Calculated properties

HO2⁻-mediated oxidation of the Si-Si bond of Si(OH)3-Si(SiH3)(GeH3)2 (cluster model for SiGe) in water, reactants plus 3 explicit H2O, etchant conc. 1 M, multistep oxidative route
functional: ωB97M-V/SMD//B3LYP-D4
remark: this method missed its lab check
relative Gibbs energy of the pre-reactive complex (25 °C, separated reactants as zero): -18.6 kJ mol⁻¹
first transition-state free energy with respect to infinitely separated reactants (silicon–oxygen bond formation and hydrogen transfer, 25 °C): 16.0 kJ mol⁻¹
Gibbs free energy of the intermediate (adduct) relative to the separated reactants at 25 °C: -8.4 kJ mol⁻¹
Gibbs free energy of TS2 (Si–O formation, Si–Si and O–O cleavage, H transfer) relative to the separated reactants at 25 °C: 16.4 kJ mol⁻¹
Gibbs free energy of the product complex relative to the separated reactants at 25 °C: -527.4 kJ mol⁻¹

the aqueous oxidation of the Si-P bond of Si(OH)3-PH2 (a cluster model of phosphorus-doped silicon) by HO2⁻, 3 further explicit waters, etchant at 1 mol/L, multistep oxidation
functional: DLPNO-CCSD(T)/CBS//B3LYP-D4 plus ωB97M-V/SMD solvation
remark: this method missed its lab check
relative Gibbs energy of the pre-reactive complex (25 °C, separated reactants as zero): -19.6 kJ mol⁻¹
ΔG of TS1 for Si-O bond formation at 25 °C with respect to the separate reactants: 20.8 kJ mol⁻¹
ΔG of the first intermediate (adduct) vs. separated reactants at 25 °C: 1.2 kJ mol⁻¹
relative free energy of TS2 at 25 °C (Si-P cleavage, separated reactants taken as zero): 15.4 kJ mol⁻¹
relative free energy of the bond-cleaved second intermediate bearing a new group on its center (25 °C, sum of isolated reactants set to zero): -19.8 kJ mol⁻¹
TS3 Gibbs energy relative to the separated reactants at 25 °C (P-O formation, O-O rupture): 20.4 kJ mol⁻¹

cleavage of the Si–C bond in Si(OH)3-CH3, a molecular model of low-k organosilicate glass, by aqueous HF, cluster-continuum, 1 added explicit waters, etchant at 1 M, addition–elimination via an adduct
functional: ωB97M-V/SMD//B3LYP-D4
remark: this method missed its lab check
relative Gibbs energy of the pre-reactive complex (25 °C, separated reactants as zero): 19.7 kJ mol⁻¹
ΔG of TS1 for Si-F bond formation at 25 °C with respect to the separate reactants: 162.4 kJ mol⁻¹
Gibbs free energy of the intermediate (adduct) relative to the separated reactants at 25 °C: 141.5 kJ mol⁻¹
Gibbs free energy of TS2 (Si–C bond cleavage with H transfer) relative to the separated reactants at 25 °C: 163.1 kJ mol⁻¹
Gibbs free energy of the product complex relative to the separated reactants at 25 °C: -92.2 kJ mol⁻¹

F⁻ attack on a SiF3-OSi(OH)3 cluster representing SiO2 with Si–O bond rupture in aqueous medium, without additional explicit water molecules, etchant 1 mol L⁻¹, associative route
functional: ωB97M-V/SMD//B3LYP-D4
remark: this method missed its lab check; with so few waters the separated reactants lie too high, so the etchant seems too reactive
relative Gibbs energy of the pre-reactive complex (25 °C, separated reactants as zero): -49.4 kJ mol⁻¹
ΔG of TS1 for Si-F bond formation at 25 °C with respect to the separate reactants: -45.6 kJ mol⁻¹
Gibbs free energy of the intermediate (adduct) relative to the separated reactants at 25 °C: -113.9 kJ mol⁻¹
Gibbs free energy of the product complex relative to the separated reactants at 25 °C: 29.1 kJ mol⁻¹

H3PO4-assisted hydrolysis of the Si–N bond in the SiBN cluster model Si(NH2)3-NHBH2 in aqueous solution, 3 additional explicit H₂O, etchant at 1 mol L⁻¹, associative reaction path
functional: LC-ωPBE-D3(BJ)/SMD//B3LYP-D4
remark: this method missed its lab check
relative Gibbs energy of the pre-reactive complex (25 °C, separated reactants as zero): -14.8 kJ mol⁻¹
ΔG of TS1 for Si-O bond formation at 25 °C with respect to the separate reactants: 1.4 kJ mol⁻¹
ΔG of the first intermediate (adduct) vs. separated reactants at 25 °C: -26.3 kJ mol⁻¹
Gibbs free energy of TS2 (2 H transfers) relative to the separated reactants at 25 °C: -21.6 kJ mol⁻¹
ΔG of the second intermediate vs. separated reactants (adduct, 25 °C): -72.0 kJ mol⁻¹
G(INT3, adduct) − G(separated reactants) at 25 °C: -58.6 kJ mol⁻¹

H3PO4-induced splitting of Ge(SiH3)3-OH (SiGe model cluster) at its Ge–O bond under aqueous conditions, 1 M etchant, +3 explicit H2O, direct reaction, no adduct formed
functional: r2SCAN-D4/SMD//B3LYP-D4
remark: this method missed its lab check
relative Gibbs energy of the pre-reactive complex (25 °C, separated reactants as zero): 8.9 kJ mol⁻¹
free-energy barrier from the separated reactants for forming one Ge–O bond and cleaving another Ge–O bond with 2 hydrogen transfers at 25 °C: 46.8 kJ mol⁻¹
Gibbs free energy of the product complex relative to the separated reactants at 25 °C: -3.1 kJ mol⁻¹

rupture of the In–O linkage of In(OH)2(H2O)–OSi(OH)3 (a molecular model of indium silicate) on reaction with HF in water, with 3 extra explicit water molecules and 1 M etchant, route where the new group first attaches to the metal
functional: r2SCAN-D4/SMD//B3LYP-D4
remark: this method missed its lab check; includes the metal's uptake of water; the metal may hold too few waters; forms with a further bridge, which can be much lower, were left out
relative Gibbs energy of the pre-reactive complex (25 °C, separated reactants as zero): -62.6 kJ mol⁻¹

Si-O bond breaking by the HF/H3O⁺ pair in the water-solvated Si(OSiH3)2(CH3)-OSiH3 cluster model of a low-dielectric-constant organosilicate, reactants plus 3 explicit H2O, preformed etchant complex conc. 1 M, associative mechanism
functional: ωB97M-V/SMD//B3LYP-D4
remark: this method missed its lab check
relative Gibbs energy of the pre-reactive complex (25 °C, separated reactants as zero): 32.6 kJ mol⁻¹
ΔG_TS1 vs. isolated reactants (Si–F bond making plus 2 H transfers, T = 25 °C): 85.3 kJ mol⁻¹
ΔG of the first intermediate (adduct) vs. separated reactants at 25 °C: 83.6 kJ mol⁻¹
ΔG of the second intermediate vs. separated reactants (adduct, 25 °C): 56.3 kJ mol⁻¹
Gibbs free energy of the product complex relative to the separated reactants at 25 °C: 21.7 kJ mol⁻¹

wet chemical oxidation of the Al-Sb bond in AlSb (cluster model AlCl2(H2O)-SbH2) by aqueous Br2, 3 additional explicit water molecules, 1 M etchant, single-step oxidation
functional: LC-ωPBE-D3(BJ)/SMD//B3LYP-D4
remark: this method missed its lab check; includes the metal's uptake of water; the metal may hold too few waters
relative Gibbs energy of the pre-reactive complex (25 °C, separated reactants as zero): -2.0 kJ mol⁻¹
Gibbs free energy of the product complex relative to the separated reactants at 25 °C: -344.9 kJ mol⁻¹

aqueous-phase reaction of NH2O⁻ with GeH(GeH3)2-GeH3 (Ge cluster model) that breaks the Ge-Ge bond, 1 M etchant, +3 explicit H2O, direct reaction, no adduct formed
functional: ωB97M-V/C-PCM//B3LYP-D4
remark: this method missed its lab check
relative Gibbs energy of the pre-reactive complex (25 °C, separated reactants as zero): 37.7 kJ mol⁻¹
Gibbs free energy of the intermediate (bond cleaved, new group on the central atom) relative to the separated reactants at 25 °C: 85.7 kJ mol⁻¹
Gibbs free energy of the second transition state (H transfer) relative to the separated reactants at 25 °C: 127.6 kJ mol⁻¹
Gibbs free energy of the product complex relative to the separated reactants at 25 °C: 45.2 kJ mol⁻¹

water attack on cluster-modeled AlN (Al(OH)F(H2O)-NHAl(OH)2(H2O)) with Al-N bond rupture in aqueous solution, microsolvated by 3 additional waters, hydrolysis in pure water
functional: r2SCAN-D4/SMD//B3LYP-D4
remark: this method missed its lab check; includes the metal's uptake of water; the metal may hold too few waters; forms with a further bridge, which can be much lower, were left out
relative Gibbs energy of the pre-reactive complex (25 °C, separated reactants as zero): -21.3 kJ mol⁻¹
relative Gibbs free energy of the Al–N cleavage TS at 25 °C (separated reactants = 0): 27.7 kJ mol⁻¹
Gibbs free energy of the product complex relative to the separated reactants at 25 °C: -76.8 kJ mol⁻¹

reaction of the OH⁻ anion with Si(OH)F2–GeH3 (model compound for SiGe) that cleaves the Si–Ge linkage in water, 3 additional explicit H₂O, etchant at 1 mol L⁻¹, associative reaction path
functional: LC-ωPBE-D3(BJ)/SMD//B3LYP-D4
remark: this method missed its lab check
relative Gibbs energy of the pre-reactive complex (25 °C, separated reactants as zero): -26.3 kJ mol⁻¹
ΔG_TS1 vs. isolated reactants (Si–O bond making plus 2 H transfers, T = 25 °C): 21.4 kJ mol⁻¹
ΔG of the first intermediate (adduct) vs. separated reactants at 25 °C: -46.1 kJ mol⁻¹
relative free energy of TS2 at 25 °C (Si-Ge cleavage, separated reactants taken as zero): 1.5 kJ mol⁻¹
relative free energy of the bond-cleaved second intermediate bearing a new group on its center (25 °C, sum of isolated reactants set to zero): -25.9 kJ mol⁻¹
Gibbs free energy change at 25 °C from the isolated reactants to the third transition state (transfer of hydrogen): -25.9 kJ mol⁻¹

the aqueous cleavage of the Ge-O bond of GeH(SiH3)2-OH (a cluster model of SiGe) by F⁻, 3 further explicit waters, etchant at 1 mol/L, associative path
functional: r2SCAN-D4/SMD//B3LYP-D4
remark: this method missed its lab check
relative Gibbs energy of the pre-reactive complex (25 °C, separated reactants as zero): 20.3 kJ mol⁻¹
Gibbs free energy of the intermediate (adduct) relative to the separated reactants at 25 °C: 41.5 kJ mol⁻¹
Gibbs free energy of the product complex relative to the separated reactants at 25 °C: 82.6 kJ mol⁻¹

HCl-induced splitting of Ge(SiH3)3-OH (SiGe model cluster) at its Ge–O bond under aqueous conditions, reactants plus 3 explicit H2O, preformed etchant complex conc. 1 M, associative mechanism
functional: PBE0-D3(BJ)/SMD//B3LYP-D4
remark: this method missed its lab check
relative Gibbs energy of the pre-reactive complex (25 °C, separated reactants as zero): 6.9 kJ mol⁻¹
ΔG of TS1 for Ge-Cl bond formation at 25 °C with respect to the separate reactants: 29.1 kJ mol⁻¹
Gibbs free energy of the intermediate (adduct) relative to the separated reactants at 25 °C: -10.6 kJ mol⁻¹
Gibbs free energy of the product complex relative to the separated reactants at 25 °C: -15.2 kJ mol⁻¹

Si(OH)3-F + H3O⁺(aq) (acid hydrolysis, Si–F cleavage), 2 additional explicit H₂O, etchant at 1 mol L⁻¹, associative reaction path
functional: DLPNO-CCSD(T)/CBS//B3LYP-D4 plus ωB97M-V/SMD solvation
remark: this method missed its lab check; probably too high, as the hydronium must stay beside the bond
relative Gibbs energy of the pre-reactive complex (25 °C, separated reactants as zero): 25.1 kJ mol⁻¹
ΔG of TS1 for Si-O bond formation at 25 °C with respect to the separate reactants: 60.6 kJ mol⁻¹
Gibbs free energy of the intermediate (adduct) relative to the separated reactants at 25 °C: 58.7 kJ mol⁻¹
Gibbs free energy of TS2 (Si–F bond cleavage with 2 H transfers) relative to the separated reactants at 25 °C: 97.4 kJ mol⁻¹
Gibbs free energy of the product complex relative to the separated reactants at 25 °C: 71.2 kJ mol⁻¹

the aqueous cleavage of the Si-O bond of Si(OH)3-OGe(OH)3 (a cluster model of SiGe's oxide) by H2PO4⁻, 3 further explicit waters, etchant at 1 mol/L, associative path
functional: r2SCAN-D4/SMD//B3LYP-D4
remark: this method missed its lab check
relative Gibbs energy of the pre-reactive complex (25 °C, separated reactants as zero): -18.9 kJ mol⁻¹
ΔG of TS1 for Si-O bond formation at 25 °C with respect to the separate reactants: 19.4 kJ mol⁻¹
Gibbs free energy of the intermediate (adduct) relative to the separated reactants at 25 °C: 10.9 kJ mol⁻¹
Gibbs free energy of TS2 (Si–O bond cleavage with 2 H transfers) relative to the separated reactants at 25 °C: 38.1 kJ mol⁻¹
Gibbs free energy of the product complex relative to the separated reactants at 25 °C: -11.5 kJ mol⁻¹

the aqueous cleavage of the Al-O bond of [AlF2(H2O)3-OH2]⁺ by water, 3 further explicit waters, in pure water, water exchange
functional: LC-ωPBE-D3(BJ)/SMD//B3LYP-D4
remark: this method missed its lab check
relative Gibbs energy of the pre-reactive complex (25 °C, separated reactants as zero): -8.5 kJ mol⁻¹

Si-C scission of SiF3-C2H5 by F⁻ in water, modelling a low-k film before or after plasma exposure, 3 additional explicit H₂O, etchant at 1 mol L⁻¹, associative reaction path
functional: LC-ωPBE-D3(BJ)/SMD//B3LYP-D4
remark: this method missed its lab check
relative Gibbs energy of the pre-reactive complex (25 °C, separated reactants as zero): 39.9 kJ mol⁻¹
Gibbs energy of the first transition state relative to the separated reactants (Si-F forms and Si-O forms, 25 °C): 94.2 kJ/mol
Gibbs free energy of the intermediate (adduct) relative to the separated reactants at 25 °C: 32.1 kJ mol⁻¹
Gibbs free energy of TS2 (Si–C bond cleavage with H transfer) relative to the separated reactants at 25 °C: 129.6 kJ mol⁻¹
Gibbs free energy of the product complex relative to the separated reactants at 25 °C: -98.9 kJ mol⁻¹

AcOH-assisted H₂O cleavage of the Si-N bond of Si(NHSiH3)2F-NHSiH3 in water (Si₃N₄ cluster model), 3 additional explicit H₂O, etchant at 1 mol L⁻¹, associative reaction path
functional: PBE0-D3(BJ)/SMD//B3LYP-D4
remark: this method missed its lab check
relative Gibbs energy of the pre-reactive complex (25 °C, separated reactants as zero): 18.9 kJ mol⁻¹
ΔG of TS1 for Si-O bond formation at 25 °C with respect to the separate reactants: 46.3 kJ mol⁻¹
ΔG of the first intermediate (adduct) vs. separated reactants at 25 °C: 36.7 kJ mol⁻¹
Gibbs free energy of the second transition state (H transfer) relative to the separated reactants at 25 °C: 39.1 kJ mol⁻¹
ΔG of the second intermediate vs. separated reactants (adduct, 25 °C): 27.7 kJ mol⁻¹
G(INT3, adduct) − G(separated reactants) at 25 °C: 14.2 kJ mol⁻¹

Si-N bond breaking by acid hydrolysis (H3O⁺ in water, Si3N4 cluster model Si(NH2)2(OH)-NHSiH3), cluster-continuum, 1 added explicit waters, etchant at 1 M, addition–elimination via an adduct
functional: r2SCAN-D4/SMD//B3LYP-D4
remark: this method missed its lab check; with so few waters the separated reactants lie too high, so the etchant seems too reactive
relative Gibbs energy of the pre-reactive complex (25 °C, separated reactants as zero): -39.1 kJ mol⁻¹
ΔG of TS1 for Si-O bond formation at 25 °C with respect to the separate reactants: -21.9 kJ mol⁻¹
ΔG of the first intermediate (adduct) vs. separated reactants at 25 °C: -32.5 kJ mol⁻¹
Gibbs free energy of TS2 (2 H transfers) relative to the separated reactants at 25 °C: -13.7 kJ mol⁻¹
ΔG of the second intermediate vs. separated reactants (adduct, 25 °C): -95.9 kJ mol⁻¹
free energy of the third transition state (2 hydrogen transfers) relative to the isolated reactants at 25 °C: -12.4 kJ mol⁻¹

reaction in which OH⁻, accompanied by N(CH3)4⁺, splits the Si–N bond of the silicon nitride model fragment Si(NHSiH3)2(NH2)-NHSiH3 in an aqueous medium, reactants plus 3 explicit H2O, preformed etchant complex conc. 1 M, associative mechanism
functional: r2SCAN-D4/SMD//B3LYP-D4
remark: this method missed its lab check
relative Gibbs energy of the pre-reactive complex (25 °C, separated reactants as zero): 19.5 kJ mol⁻¹
ΔG of TS1 for Si-O bond formation at 25 °C with respect to the separate reactants: 45.3 kJ mol⁻¹
ΔG of the first intermediate (adduct) vs. separated reactants at 25 °C: 24.1 kJ mol⁻¹
Gibbs free energy of the second transition state (H transfer) relative to the separated reactants at 25 °C: 34.2 kJ mol⁻¹
ΔG of the second intermediate vs. separated reactants (adduct, 25 °C): 38.5 kJ mol⁻¹
Gibbs free energy of the product complex relative to the separated reactants at 25 °C: -37.4 kJ mol⁻¹

the aqueous cleavage of the Sn-O bond of Sn(OH)-OSnOH (a cluster model of SnO) by HCl, 3 further explicit waters, etchant at 1 mol/L, its parts already together, a path on which the metal first binds the new group
functional: ωB97M-V/SMD//B3LYP-D4
remark: this method missed its lab check; includes the metal's uptake of water; the metal may hold too few waters; forms with a further bridge, which can be much lower, were left out
relative Gibbs energy of the pre-reactive complex (25 °C, separated reactants as zero): -122.4 kJ mol⁻¹
free energy of activation for the first step (Sn–Cl bond formation with Sn–O bond scission and H transfer) measured from the separated reactants at 25 °C: -118.2 kJ mol⁻¹
Gibbs free energy change from the separated reactants to the bond-intact intermediate bearing a new non-water ligand on the metal center at 25 °C: -127.5 kJ mol⁻¹
Gibbs free energy of the product complex relative to the separated reactants at 25 °C: -112.7 kJ mol⁻¹

reaction of the HF2⁻ anion with Si(GeH3)(SiH3)(OH)–GeH3 (model compound for SiGe) that cleaves the Si–Ge linkage in water, 3 additional explicit H₂O, etchant at 1 mol L⁻¹, associative reaction path
functional: ωB97M-V/C-PCM//B3LYP-D4
remark: this method missed its lab check
relative Gibbs energy of the pre-reactive complex (25 °C, separated reactants as zero): 22.3 kJ mol⁻¹
ΔG_TS1 vs. isolated reactants (Si–F bond making plus 2 H transfers, T = 25 °C): 55.4 kJ mol⁻¹
ΔG of the first intermediate (adduct) vs. separated reactants at 25 °C: 33.4 kJ mol⁻¹
relative free energy of the bond-cleaved second intermediate bearing a new group on its center (25 °C, sum of isolated reactants set to zero): 42.0 kJ mol⁻¹
Gibbs free energy of the product complex relative to the separated reactants at 25 °C: -74.8 kJ mol⁻¹

breaking of the Si-H bond of SiF3-H by HF2⁻ ions accompanied by NH4⁺ in aqueous solution, reactants plus 3 explicit H2O, preformed etchant complex conc. 1 M, associative mechanism
functional: PBE0-D3(BJ)/SMD//B3LYP-D4
remark: this method missed its lab check
relative Gibbs energy of the pre-reactive complex (25 °C, separated reactants as zero): 32.7 kJ mol⁻¹
ΔG of the first intermediate (adduct) vs. separated reactants at 25 °C: 10.3 kJ mol⁻¹
G_rel(TS2) at 25 °C (Si–F bond making, isolated reactants = 0): 23.2 kJ mol⁻¹
ΔG of the second intermediate vs. separated reactants (adduct, 25 °C): 2.8 kJ mol⁻¹
G(INT3, adduct) − G(separated reactants) at 25 °C: -18.8 kJ mol⁻¹
ΔG‡(TS4) vs. separated reactants, Si-F forms, H transfer, 25 °C: 10.3 kJ mol⁻¹